DFT results

At the GW (G0W0@r2SCAN) level, BaCaFe4O8 (P-31m) shows a calculated direct band gap of 4.20 eV, a calculated E_gap with SO coupling of 4.18 eV, a Z_VBM of 0.69 and a quasiparticle renormalization factor Z at the CBM of 0.65. According to r2SCAN+rVV10, monoclinic Na3Np2SbTe6 (#12) has a calculated direct band gap of 1.39 eV and a calculated E_gap with SO coupling of 1.06 eV. According to HSE06 hybrid DFT, triclinic AgCr2O6 (#2) has a calculated direct band gap of 1.91 eV. According to r2SCAN+U, tetragonal YFe(AsO4)2 (#119) has a calculated direct band gap of 2.37 eV. At the HSE06 hybrid DFT level, BaTm2NiO5 (Immm) (remark: 4f levels left out) shows a calculated direct band gap of 4.15 eV. At the HSE06 hybrid DFT level, triclinic RbSb2(PO4)(SO4)2 (#2) shows a calculated direct band gap of 5.65 eV, a calculated E_gap with SO coupling of 5.52 eV and a calculated E_g^dir (with SOC) of 5.58 eV. At the HSE06 hybrid DFT level, wadeite-type Rb2SnSi3O9 shows a calculated direct band gap of 6.28 eV, a calculated E_gap with SO coupling of 5.94 eV and a calculated E_g^dir (with SOC) of 6.28 eV. At the HSE06 hybrid DFT level, monoclinic Sr2Bi2O2Se3 (#12) shows a calculated direct band gap of 1.75 eV, a calculated E_gap with SO coupling of 1.22 eV and a calculated E_g^dir (with SOC) of 1.25 eV.